[r2SCAN] NiSi in No. 62, MnP prototype, b < a < c setting, pure shear stress on (010) along [001], other strains free to relax: distance between the Ni-Ni neighbours that the load stretches most (at 11.2% shear strain) = 2.987 Å, distance between the Ni-Ni neighbours that the load stretches most (at 12.2% shear strain) = 3.045 Å, distance between the Ni-Ni neighbours that the load stretches most (at 14% shear strain) = 3.160 Å
[r2SCAN] AlNi in No. 221, compressive loading in the [100] direction, uniaxial stress state (remark: past the first instability in r2SCAN): distance between the Ni-Ni neighbours that the load stretches most (at 12% compressive strain) = 2.996 Å, distance between the Ni-Ni neighbours that the load stretches most (at 14% compressive strain) = 3.015 Å, distance between the Ni-Ni neighbours that the load stretches most (at 16% compressive strain) = 3.033 Å, distance between the Ni-Ni neighbours that the load stretches most (at 18% compressive strain) = 3.053 Å, distance between the Ni-Ni neighbours that the load stretches most (at 20% compressive strain) = 3.070 Å, distance between the Ni-Ni neighbours that the load stretches most (at 22% compressive strain) = 3.091 Å